Simulation summary

Within r2SCAN meta-GGA, an extra Re atom in amorphous Ni50Zr50 (relaxed from the largest voids, mean over sites) (remark: a learned potential made the glass) is found to have a Q_B(Re) at the TS of the lowest-E_a hop of -1.34 e, a volume of the Bader basin of Re at the easiest hop's saddle of 23.2 Å^3, a local magnetic moment of Re at the transition state of the lowest-barrier jump of 0 μ_B and a distance from Re to its nearest atom at the easiest hop's saddle of 2.42 angstrom.
Within r2SCAN meta-GGA, the Re interstitial in tetragonal Ta₄N₃ (I4/mmm) (vacancy-ordered rock-salt structure) is found to have a QTAIM atomic charge q(Re) of -0.67 e, a magnetic moment on the Re atom of 0 μ_B, a defect relaxation volume of 19.0 Å^3, a d_min(Re-N) of 2.33 angstrom and a d_min(Re-Ta) of 2.38 angstrom.
Within r2SCAN meta-GGA, a Re dopant on a Ti site in hexagonal Ti₂AlC (P6₃/mmc) is found to have a QTAIM atomic charge q(Re) of -0.43 e, a magnetic moment on the Re atom of 0 μ_B, a defect relaxation volume of -5.9 Å^3 and a d_min(Re-C) of 2.09 angstrom.
A Re dopant on an Al site in cubic AuAl₂ (Fm3̄m) was studied in r2SCAN meta-GGA, where its QTAIM atomic charge q(Re) equals 0.08 e, its magnetic moment on the Re atom equals 0.82 μ_B, its defect relaxation volume equals 0.2 Å^3, its d_min(Re-Au) equals 2.62 angstrom and its d_min(Re-Al) equals 2.97 angstrom.
Within r2SCAN+rVV10, one Re atom on free-standing monolayer InSe with one Se vacancy in the upper face (where it lands from below) is found to have an electrons lost by Re according to Bader charge analysis of 0.33 e, a Hirshfeld spin population of Re, N↑ − N↓ of 0.54 μ_B, a net magnetic moment (spin) of 1 μ_B, a d_min(Re–Se) of 2.37 angstrom and a d_min(Re–In) of 2.69 angstrom.
Re on Al's site in Mo3Al (Pm-3n) was studied in r2SCAN meta-GGA, where its QTAIM atomic charge q(Re) equals -0.86 e, its magnetic moment on the Re atom equals 0 μ_B, its defect relaxation volume equals 2.8 Å^3 and its d_min(Re-Mo) equals 2.77 angstrom.
Interstitial Re (Reᵢ) diffusion in hexagonal Ti₃SiC₂ (P6₃/mmc) was studied in r2SCAN meta-GGA, where its rhenium Bader net charge in the minimum-energy state equals -1.49 e, its local magnetic moment on Re in the most stable configuration equals 0 μ_B, its ΔV_rel (ground state) equals 14.4 Å^3, its shortest Re-Si distance in the lowest-energy state equals 2.33 angstrom and its shortest Re-Ti distance in the lowest-energy state equals 2.55 angstrom.
Re_W in a-W₂C (unweighted average over sites) was studied in r2SCAN meta-GGA (remark: a learned potential made the glass), where its electrons lost by Re according to Bader charge analysis equals 0.26 e, its Bader volume of Re equals 15.4 Å^3, its magnetic moment on Re equals 0 μ_B and its shortest interatomic distance from Re equals 2.12 angstrom.
Re interstitial in a-W₅₀Si₂₀N₃₀ (starting positions at the largest voids, after relaxation, mean over sites) was studied in r2SCAN meta-GGA (remark: a learned potential made the glass), where its Bader charge of Re at its equilibrium site equals 0.08 e, its volume of the Bader basin of Re at its resting site equals 16.0 Å^3, its local magnetic moment of Re in the relaxed position equals 0 μ_B and its first-neighbour distance of the Re atom at its local energy minimum equals 2.06 angstrom.
Re migration by the vacancy mechanism in Ti2AlN (P63/mmc) (on Al's site, paired with a vacancy of Al) was studied in r2SCAN meta-GGA, where its Q_B(Re, TS) from Bader charge analysis equals -2.59 e, its m_Re at the TS equals 0 μ_B, its defect relaxation volume in the saddle-point configuration equals -2.6 Å^3, its minimum Re-Al distance at the transition state equals 2.53 angstrom and its minimum Re-Ti distance at the transition state equals 2.54 angstrom.
Within r2SCAN+rVV10, single Re atom on freestanding 1T-HfSe₂ monolayer with one Se vacancy in the top Se layer (adsorption from the upper side, relaxed) is found to have an electrons lost by Re according to Bader charge analysis of -0.51 e, a Hirshfeld spin population of Re, N↑ − N↓ of 0.69 μ_B, a net magnetic moment (spin) of 1 μ_B, a d_min(Re–Hf) of 2.50 angstrom and a d_min(Re–Se) of 2.61 angstrom.
Vacancy-mediated migration of Re in tetragonal Ru₂Al₃ (I4/mmm) (Al-site substitutional–vacancy pair, vacancy also on the Al site) was studied in r2SCAN meta-GGA, where its Q_B(Re, TS) from Bader charge analysis equals -0.98 e, its m_Re at the TS equals 0 μ_B, its defect relaxation volume in the saddle-point configuration equals -6.8 Å^3, its minimum Re-Ru distance at the transition state equals 2.43 angstrom and its minimum Re-Al distance at the transition state equals 2.60 angstrom.